Relaxed structures from a DFT study of Zn on Ga's site at the Ga core of the Lomer edge dislocation in GaAs (F-43m)

They can include metastable forms and reference structures, such as a clean host or a free molecule. Learned potentials proposed many of the starting structures, and made any amorphous part.

The defect in the dipole's cell (As280Ga279Zn, net moment 0.6 μB), relaxed in r2SCAN:
560
Lattice="19.9079 -20.1493 -2.0116 19.9108 20.1493 1.9971 0 0 16.0337" pbc="T T T"
Ga 19.958 -18 -0.009
As 22.053 -16.567 -0.011
As 18.077 -16.511 -0.009
Ga 24.436 -12.286 -0.014
Ga 20.444 -12.25 -0.01
Ga 16.549 -12.14 -0.008
Ga 12.633 -11.975 -0.006
As 26.509 -10.88 -0.007
As 18.534 -10.752 -0.009
As 22.456 -10.813 -0.011
As 10.617 -10.67 -0.004
As 14.64 -10.675 -0.008
Ga 8.626 -6.67 -0.002
Ga 12.602 -6.67 -0.007
Ga 16.504 -6.559 -0.008
Ga 20.372 -6.474 -0.009
Ga 24.379 -6.468 -0.01
Ga 28.469 -6.385 -0.012
Ga 32.584 -6.385 -0.012
As 10.615 -5.362 -0.004
As 6.722 -5.22 -0.002
As 14.507 -5.22 -0.006
As 18.36 -5.033 -0.008
As 22.32 -5.024 -0.009
As 26.358 -4.976 -0.01
As 34.694 -4.976 -0.012
As 30.526 -4.858 -0.011
Ga 9.393 -1.233 -0.005
Ga 11.828 -1.235 -0.002
Ga 5.566 -0.809 -0.002
Ga 15.66 -0.809 -0.006
Ga 1.548 -0.736 -0.001
Ga 19.684 -0.736 -0.007
Ga 23.726 -0.697 -0.008
Ga 37.327 -0.696 -0.014
Ga 27.819 -0.622 -0.01
Ga 33.235 -0.621 -0.013
As 19.555 -19.401 1.995
Ga 18.296 -15.094 1.995
Ga 22.265 -15.142 1.992
As 20.332 -13.673 1.994
As 24.354 -13.743 1.99
As 16.478 -13.517 1.996
Ga 18.536 -9.359 1.995
Ga 22.459 -9.368 1.993
Ga 26.499 -9.395 1.993
Ga 10.616 -9.327 2
Ga 14.633 -9.329 1.996
As 8.606 -8.013 2.002
As 12.627 -8.013 1.997
As 16.582 -7.929 1.996
As 20.475 -7.898 1.995
As 24.464 -7.926 1.996
As 28.514 -7.88 1.993
Ga 10.609 -4.03 2
Ga 6.837 -3.858 2.004
Ga 14.388 -3.857 1.998
Ga 18.159 -3.62 1.996
Ga 22.13 -3.593 1.995
Ga 26.222 -3.521 1.994
Ga 34.831 -3.521 1.992
Ga 30.528 -3.365 1.993
As 8.788 -2.514 1.998
As 12.436 -2.515 2.003
As 5.117 -2.208 2
As 16.111 -2.207 1.997
As 20.048 -2.143 1.997
As 24.059 -2.115 1.996
As 36.992 -2.115 1.99
As 28.224 -2.024 1.994
As 32.829 -2.023 1.992
Ga 8.239 1.914 2.009
Ga 12.986 1.912 2.01
Ga 4.078 2.107 2
Ga 17.152 2.105 1.997
Ga 21.184 2.148 1.997
Ga 25.128 2.206 1.996
Ga 35.927 2.208 1.989
Ga 28.793 2.682 1.993
Ga 32.261 2.683 1.992
As 10.614 3.094 1.987
As 6.266 3.462 1.991
As 14.964 3.458 1.994
As 19.088 3.58 1.999
As 23.066 3.637 1.998
As 26.77 3.933 1.995
As 34.284 3.934 1.991
As 30.527 4.279 1.993
Ga 8.588 7.705 1.972
Ga 12.646 7.704 1.972
Ga 16.704 7.861 1.998
Ga 20.698 7.897 1.999
Ga 24.594 8.009 1.997
Ga 28.511 8.174 1.994
As 10.617 9.229 1.997
As 14.632 9.268 2.004
As 18.686 9.332 2.001
As 22.608 9.395 1.998
As 26.504 9.473 1.996
Ga 24.637 13.588 1.997
Ga 16.765 13.68 2
Ga 20.77 13.674 1.999
As 18.823 15.125 1.998
As 22.781 15.114 1.997
Ga 19.954 -18.001 4
As 22.047 -16.565 3.997
As 18.075 -16.51 3.999
Ga 20.446 -12.25 3.998
Ga 24.439 -12.289 3.995
Ga 16.55 -12.14 4
Ga 12.633 -11.975 4.002
As 26.516 -10.889 3.996
As 18.536 -10.753 3.999
As 22.459 -10.815 3.997
As 10.617 -10.67 4.004
As 14.641 -10.675 4
Ga 8.626 -6.671 4.007
Ga 12.602 -6.671 4.001
Ga 16.505 -6.56 4
Ga 20.373 -6.475 3.999
Ga 24.379 -6.469 3.999
Ga 28.47 -6.385 3.997
Ga 32.583 -6.385 3.996
As 10.615 -5.364 4.004
As 6.721 -5.222 4.006
As 14.508 -5.221 4.002
As 18.361 -5.034 4
As 22.32 -5.024 4
As 26.359 -4.976 3.998
As 34.693 -4.977 3.997
As 30.526 -4.857 3.998
Ga 9.393 -1.238 4.005
Ga 11.829 -1.239 4.008
Ga 5.553 -0.82 4.008
Ga 15.673 -0.82 4.005
Ga 1.544 -0.737 4.006
Ga 19.688 -0.737 4.001
Ga 23.728 -0.697 4
Ga 37.325 -0.696 3.994
Ga 27.82 -0.622 3.998
Ga 33.234 -0.621 3.996
As 7.742 0.524 4
As 13.486 0.521 4.004
As 3.678 0.699 4.003
As 17.552 0.697 4
As 21.586 0.747 4.001
As 25.623 0.819 4.001
As 35.43 0.82 3.993
As 29.283 1.344 3.998
As 31.771 1.345 3.997
Ga 10.615 4.596 3.984
Ga 6.416 4.904 3.995
Ga 14.815 4.901 3.996
Ga 18.875 5.005 4.002
Ga 22.847 5.053 4.002
Ga 26.68 5.307 3.999
Ga 34.375 5.308 3.995
Ga 30.528 5.579 3.997
As 8.589 6.206 3.993
As 12.643 6.205 3.994
As 16.786 6.403 4.003
As 20.81 6.473 4.003
As 24.665 6.631 4.001
As 28.517 6.839 3.998
As 32.537 6.84 3.995
Ga 10.618 10.733 3.996
Ga 14.644 10.753 4.004
Ga 18.683 10.779 4.004
Ga 22.606 10.789 4.002
Ga 26.51 10.82 4.001
As 16.678 12.221 4.006
As 20.667 12.249 4.003
As 24.56 12.218 4.001
As 12.63 12.269 4.004
Ga 22.981 16.529 4
Ga 19.013 16.556 4.002
As 21.093 18.006 4
As 19.554 -19.402 6.004
Ga 18.295 -15.094 6.004
Ga 22.264 -15.143 6.003
As 20.332 -13.673 6.003
As 24.352 -13.741 6.001
As 16.478 -13.516 6.005
Ga 18.538 -9.359 6.004
Ga 22.461 -9.37 6.002
Ga 26.504 -9.402 6.002
Ga 10.616 -9.328 6.008
Ga 14.633 -9.33 6.004
As 8.605 -8.014 6.01
As 12.627 -8.014 6.005
As 16.584 -7.93 6.004
As 20.477 -7.899 6.003
As 24.468 -7.93 6.002
As 28.514 -7.881 6.002
Ga 10.609 -4.034 6.009
Ga 6.836 -3.861 6.012
Ga 14.389 -3.86 6.006
Ga 18.164 -3.624 6.005
Ga 22.131 -3.593 6.004
Ga 26.223 -3.521 6.002
Ga 34.83 -3.522 6
Ga 30.528 -3.365 6.002
As 8.788 -2.518 6.006
As 12.437 -2.519 6.012
As 5.112 -2.213 6.01
As 16.115 -2.213 6.007
As 20.049 -2.143 6.005
As 24.06 -2.116 6.004
As 36.991 -2.116 5.998
As 28.225 -2.023 6.003
As 32.828 -2.023 6
Ga 8.189 1.902 6.006
Ga 13.036 1.901 6.008
Ga 4.06 2.099 6.009
Ga 17.169 2.097 6.006
Ga 21.188 2.147 6.005
Ga 25.129 2.206 6.005
Ga 35.926 2.208 5.998
Ga 28.794 2.682 6.002
Ga 32.261 2.683 6.001
As 10.615 3.101 6.013
As 6.245 3.463 6.005
As 14.985 3.459 6.008
As 19.093 3.581 6.008
As 23.068 3.637 6.006
As 26.771 3.934 6.003
As 34.283 3.935 5.999
As 30.527 4.28 6.001
Ga 8.604 7.704 5.999
Ga 12.63 7.703 5.999
Ga 16.702 7.857 6.007
Ga 20.696 7.896 6.007
Ga 24.593 8.009 6.005
Ga 28.511 8.173 6.002
As 10.617 9.235 6.006
As 14.626 9.26 6.007
As 18.683 9.331 6.008
As 22.606 9.394 6.006
As 26.503 9.473 6.004
Ga 24.636 13.587 6.006
Ga 16.765 13.68 6.009
Ga 20.769 13.673 6.007
As 18.822 15.125 6.007
As 22.781 15.114 6.004
Ga 19.954 -18.001 8.009
As 22.047 -16.565 8.007
As 18.075 -16.51 8.008
Ga 20.446 -12.25 8.008
Ga 24.439 -12.289 8.009
Ga 16.55 -12.14 8.009
Ga 12.633 -11.975 8.011
As 26.516 -10.889 8.008
As 18.536 -10.753 8.008
As 22.459 -10.815 8.006
As 10.616 -10.67 8.012
As 14.641 -10.675 8.009
Ga 8.625 -6.673 8.015
Ga 12.602 -6.673 8.009
Ga 16.505 -6.561 8.008
Ga 20.374 -6.476 8.007
Ga 24.38 -6.469 8.006
Ga 28.47 -6.385 8.007
Ga 32.583 -6.385 8.006
As 10.615 -5.366 8.013
As 6.721 -5.223 8.015
As 14.508 -5.223 8.011
As 18.362 -5.036 8.009
As 22.321 -5.024 8.007
As 26.359 -4.976 8.006
As 34.693 -4.977 8.005
As 30.526 -4.857 8.006
Ga 9.393 -1.241 8.012
Ga 11.829 -1.243 8.015
Ga 5.549 -0.822 8.015
Ga 15.677 -0.822 8.011
Ga 1.541 -0.74 8.016
Ga 19.69 -0.74 8.01
Ga 23.729 -0.697 8.008
Ga 37.324 -0.697 8.003
Ga 27.82 -0.622 8.007
Ga 33.234 -0.621 8.004
As 7.743 0.523 8.011
As 13.484 0.521 8.015
As 3.675 0.697 8.015
As 17.555 0.695 8.012
As 21.587 0.747 8.01
As 25.624 0.819 8.009
As 35.43 0.82 8.002
As 29.283 1.344 8.006
As 31.771 1.345 8.005
Ga 10.616 4.622 8.013
Ga 6.409 4.903 8.013
Ga 14.821 4.901 8.014
Ga 18.877 5.004 8.012
Ga 22.848 5.053 8.011
Ga 26.68 5.307 8.007
Ga 34.375 5.308 8.003
Ga 30.528 5.579 8.005
As 8.584 6.208 8.013
As 12.648 6.207 8.013
As 16.788 6.404 8.014
As 20.81 6.473 8.012
As 24.665 6.632 8.009
As 28.517 6.839 8.007
As 32.537 6.84 8.004
Ga 10.618 10.735 8.013
Ga 14.639 10.746 8.013
Ga 18.681 10.777 8.012
Ga 22.604 10.788 8.011
Ga 26.509 10.819 8.009
As 16.675 12.217 8.012
As 20.665 12.248 8.011
As 24.558 12.217 8.009
As 12.629 12.268 8.013
Ga 22.976 16.525 8.01
Ga 19.012 16.556 8.01
As 21.092 18.006 8.008
As 19.555 -19.401 10.013
Ga 18.296 -15.094 10.012
Ga 22.265 -15.142 10.013
As 20.332 -13.673 10.012
As 24.353 -13.742 10.012
As 16.478 -13.517 10.013
Ga 18.537 -9.359 10.012
Ga 22.459 -9.368 10.011
Ga 26.499 -9.396 10.011
Ga 10.616 -9.327 10.017
Ga 14.633 -9.33 10.013
As 8.606 -8.014 10.02
As 12.627 -8.014 10.015
As 16.583 -7.93 10.013
As 20.475 -7.898 10.012
As 24.465 -7.926 10.009
As 28.514 -7.88 10.011
Ga 10.609 -4.034 10.016
Ga 6.836 -3.861 10.02
Ga 14.389 -3.86 10.014
Ga 18.164 -3.624 10.013
Ga 22.131 -3.594 10.012
Ga 26.223 -3.522 10.011
Ga 34.831 -3.522 10.009
Ga 30.528 -3.366 10.01
As 8.788 -2.518 10.014
As 12.437 -2.519 10.02
As 5.112 -2.214 10.019
As 16.115 -2.213 10.015
As 20.05 -2.144 10.015
As 24.06 -2.116 10.012
As 36.991 -2.116 10.007
As 28.224 -2.024 10.011
As 32.829 -2.023 10.009
Ga 8.188 1.902 10.018
Ga 13.037 1.9 10.02
Ga 4.06 2.099 10.02
Ga 17.169 2.097 10.017
Ga 21.188 2.147 10.014
Ga 25.129 2.206 10.013
Ga 35.926 2.208 10.006
Ga 28.794 2.682 10.01
Ga 32.261 2.683 10.009
As 10.615 3.101 10.013
As 6.245 3.464 10.02
As 14.984 3.46 10.022
As 19.093 3.581 10.018
As 23.068 3.637 10.015
As 26.771 3.934 10.012
As 34.283 3.935 10.008
As 30.527 4.28 10.01
Ga 8.604 7.704 10.027
Ga 12.63 7.703 10.027
Ga 16.702 7.858 10.02
Ga 20.696 7.896 10.017
Ga 24.593 8.009 10.014
Ga 28.511 8.174 10.011
As 10.617 9.235 10.021
As 14.626 9.259 10.019
As 18.683 9.331 10.018
As 22.606 9.394 10.015
As 26.503 9.473 10.013
Ga 24.636 13.586 10.014
Ga 16.764 13.679 10.015
Ga 20.768 13.672 10.015
As 18.822 15.125 10.014
As 22.779 15.112 10.014
Ga 19.958 -18 12.017
As 22.053 -16.567 12.016
As 18.077 -16.511 12.016
Ga 24.436 -12.286 12.017
Ga 20.444 -12.25 12.016
Ga 16.549 -12.14 12.017
Ga 12.633 -11.975 12.019
As 26.51 -10.88 12.011
As 18.534 -10.752 12.017
As 22.456 -10.813 12.014
As 10.616 -10.67 12.021
As 14.64 -10.675 12.017
Ga 8.626 -6.671 12.024
Ga 12.602 -6.671 12.018
Ga 16.504 -6.56 12.017
Ga 20.373 -6.475 12.016
Ga 24.379 -6.468 12.015
Ga 28.469 -6.385 12.016
Ga 32.584 -6.385 12.015
As 10.615 -5.363 12.022
As 6.721 -5.222 12.024
As 14.508 -5.221 12.02
As 18.36 -5.034 12.018
As 22.32 -5.024 12.016
As 26.358 -4.976 12.015
As 34.694 -4.976 12.013
As 30.526 -4.858 12.014
Ga 9.393 -1.238 12.018
Ga 11.829 -1.239 12.021
Ga 5.552 -0.82 12.021
Ga 15.674 -0.82 12.018
Ga 1.544 -0.737 12.025
Ga 19.688 -0.738 12.019
Ga 23.728 -0.697 12.017
Ga 37.325 -0.697 12.011
Ga 27.82 -0.622 12.015
Ga 33.234 -0.621 12.013
As 7.741 0.523 12.022
As 13.486 0.521 12.026
As 3.677 0.699 12.026
As 17.552 0.697 12.023
As 21.586 0.747 12.019
As 25.623 0.819 12.017
As 35.43 0.82 12.01
As 29.283 1.344 12.014
As 31.771 1.345 12.013
Ga 10.615 4.595 12.043
Ga 6.416 4.904 12.031
Ga 14.815 4.901 12.032
Ga 18.875 5.005 12.023
Ga 22.847 5.053 12.019
Ga 26.68 5.307 12.016
Ga 34.375 5.308 12.012
Ga 30.528 5.579 12.014
As 8.589 6.205 12.033
As 12.643 6.204 12.034
As 16.786 6.403 12.025
As 20.81 6.473 12.021
As 24.665 6.631 12.018
As 28.517 6.839 12.015
As 32.537 6.84 12.012
Ga 10.618 10.733 12.031
Ga 14.644 10.753 12.023
Ga 18.683 10.779 12.022
Ga 22.605 10.789 12.019
Ga 26.51 10.819 12.018
As 16.678 12.221 12.019
As 20.666 12.249 12.02
As 24.559 12.218 12.018
As 12.63 12.269 12.022
Ga 22.976 16.525 12.018
Ga 19.012 16.556 12.019
As 21.091 18.005 12.018
As 19.557 -19.401 14.021
Ga 18.293 -15.094 14.02
Ga 22.262 -15.139 14.019
As 20.328 -13.673 14.019
As 24.345 -13.743 14.018
As 16.477 -13.517 14.022
Ga 18.536 -9.359 14.021
Ga 22.459 -9.368 14.019
Ga 26.499 -9.398 14.019
Ga 10.616 -9.327 14.025
Ga 14.632 -9.329 14.021
As 8.606 -8.013 14.028
As 12.627 -8.013 14.023
As 16.582 -7.929 14.022
As 20.474 -7.898 14.021
As 24.465 -7.927 14.019
As 28.513 -7.88 14.019
Ga 10.609 -4.03 14.025
Ga 6.837 -3.858 14.028
Ga 14.387 -3.857 14.022
Ga 18.159 -3.62 14.022
Ga 22.13 -3.593 14.021
Ga 26.222 -3.521 14.019
Ga 34.832 -3.521 14.017
Ga 30.528 -3.366 14.018
As 8.788 -2.513 14.023
As 12.436 -2.515 14.029
As 5.117 -2.208 14.029
As 16.111 -2.207 14.026
As 20.048 -2.143 14.023
As 24.059 -2.115 14.021
As 36.992 -2.115 14.016
As 28.224 -2.024 14.019
As 32.829 -2.023 14.017
Ga 8.241 1.914 14.014
Ga 12.984 1.912 14.015
Ga 4.077 2.106 14.029
Ga 17.153 2.105 14.026
Ga 21.184 2.147 14.023
Ga 25.127 2.206 14.022
Ga 35.927 2.208 14.014
Ga 28.793 2.682 14.019
Ga 32.261 2.682 14.017
As 10.614 3.095 14.043
As 6.266 3.461 14.033
As 14.963 3.457 14.036
As 19.087 3.58 14.026
As 23.066 3.637 14.023
As 26.77 3.933 14.02
As 34.284 3.934 14.016
As 30.527 4.279 14.018
Ga 16.705 7.861 14.029
Ga 20.698 7.897 14.025
Ga 24.594 8.009 14.022
Ga 28.511 8.174 14.02
As 10.617 9.23 14.029
As 14.632 9.268 14.023
As 18.686 9.332 14.026
As 22.608 9.395 14.023
As 26.504 9.473 14.022
Ga 24.636 13.588 14.023
Ga 16.765 13.68 14.025
Ga 20.769 13.673 14.024
As 18.822 15.125 14.023
As 22.781 15.114 14.023
Ga 8.588 7.705 14.054
Ga 12.645 7.704 14.054
As 7.756 0.54 16.028
As 13.471 0.538 16.031
As 3.683 0.7 16.032
As 17.547 0.699 16.029
As 21.583 0.747 16.027
As 25.622 0.819 16.026
As 35.431 0.82 16.019
As 29.283 1.344 16.023
As 31.771 1.345 16.022
Zn 10.616 4.627 16.032
Ga 6.429 4.934 16.029
Ga 14.801 4.931 16.03
Ga 18.879 5.007 16.029
Ga 22.85 5.053 16.027
Ga 26.681 5.306 16.024
Ga 34.374 5.307 16.02
Ga 30.528 5.579 16.022
As 8.593 6.205 16.03
As 12.639 6.205 16.03
As 16.795 6.402 16.031
As 20.814 6.473 16.029
As 24.667 6.631 16.026
As 28.518 6.839 16.024
As 32.536 6.84 16.021
Ga 10.618 10.733 16.03
Ga 14.644 10.751 16.03
Ga 18.684 10.779 16.03
Ga 22.606 10.789 16.028
Ga 26.51 10.82 16.026
As 16.678 12.221 16.029
As 20.667 12.249 16.028
As 24.56 12.218 16.027
As 12.63 12.269 16.03
Ga 22.98 16.529 16.027
Ga 19.013 16.557 16.028
As 21.093 18.006 16.026
